First-principles data

| formula | symmetry | system | functional | remark | result |
|---|---|---|---|---|---|
| Sr2SnO4 | Cmce | interstitial Sn | r²SCAN with HSE06 band edges | further charges may be stable | zero phonon line (electron capture at charge +3) 2.62 eV; relaxation energy (electron capture at charge +3) 1.55 eV; emission peak if radiative (electron capture at charge +3) 1.07 eV; emission width at 300 K (electron capture at charge +3) 0.72 eV |
| SbPO4 (antimony phosphate) | P21/m | missing O atom, 4f position, fractional coordinates 0.18, 0.57, 0.23 | DD-RSH-CAM | further charges may be stable | transition level above valence band (+2/0) 3.23 eV; transition level below conduction band (+2/0) 3.64 eV |
| (100)-oriented rock-salt manganese(II) oxide surface | Fm-3m | MnO-terminated, with MnO beneath | r²SCAN+U | - | outer atoms move out from slab middle (O) -0.02 Å; outer atoms move out from slab middle (Mn) -0.04 Å |
| wurtzite zinc sulfide | - | Fe-for-Zn substitution, growth conditions giving the lowest defect formation energy | r²SCAN with HSE06 band edges | - | formation energy with Fermi level at valence band top (charge +1) -0.80 eV; formation energy with Fermi level at valence band top (charge 0) 0.28 eV; formation energy with Fermi level at valence band top (charge -1) 3.17 eV |
| (101)-oriented AuCa4Pt3 surface | P4/mmm | terminated by half a layer of Pt, with 2 Ca beneath | DFT-r2SCAN | - | work function 3.19 eV |
| diamond cubic silicon | - | vacancy-Sn pair (V_Si–Sn_Si) | DFT-HSE06 | - | binding energy (positive if they attract) (Sn_Si(0) + v_Si(+1) → Sn_Si–v_Si(+1)) 1.32 eV; binding energy (positive if they attract) (Sn_Si(0) + v_Si(0) → Sn_Si–v_Si(0)) 1.24 eV; binding energy (positive if they attract) (Sn_Si(0) + v_Si(-1) → Sn_Si–v_Si(-1)) 1.27 eV |
| (010)-oriented GeO8Y4 surface | Pnma | terminated by half a layer of O, with half a layer of Y, half a layer of Y, half a layer of O and O beneath, from the bulk band edges | DFT-HSE06 | - | ionization potential 5.64 eV |
| (110)-oriented Ag2F8PdSn surface | P-1 | F-terminated, with F and F beneath, from the bulk band edges | DFT-r2SCAN | - | electron affinity 5.47 eV |
| AuF6Zr | P-1 | - | r²SCAN+rVV10 | - | volume 14.8 Å³ per atom |
| Cu2SSe3SnZn | P1 | F-for-S substitution | DFT-HSE06 | - | transition level above valence band (+1/-1) 0.66 eV; transition level below conduction band (+1/-1) 0.24 eV |
| low-temperature La2O6W | - | Zr-for-La substitution, 4a (0.07, 0.08, 0.92), allowed μi giving the lowest defect ΔHf | r²SCAN with HSE06 band edges | further charges may be stable | formation energy with Fermi level at valence band top (charge +2) -3.73 eV; formation energy with Fermi level at valence band top (charge +1) -2.67 eV; formation energy with Fermi level at valence band top (charge 0) 1.08 eV |
| (100)-oriented AlAsGa2Te3 surface | Cm | terminated by half a layer of Te, with Ga beneath and, on the other side, terminated by half a layer of Te, with GaAl beneath | r²SCAN+rVV10 | - | mean surface energy 0.60 J/m²; mean tensile surface stress averaged over directions 0.7 N/m |